Nb-W compound NbW<sub>5</sub> [C2/m]; HSE; formation energy: -0.05 eV per atom
Ru<sub>4</sub>NbC<sub>3</sub>N<sub>2</sub> [R-3m]; GGA-PBEsol; formation energy: 0.40 eV per atom